Computed values

compound, space group, theory, remark, "E_mix (ref. Ti2TaGe2 and Zr2TaGe2, both P4/mbm) [meV per atom]"
ZrTiTaGe2, Cmmm, MS2, doubtful: it includes the strain energy of another functional's geometry, 20.95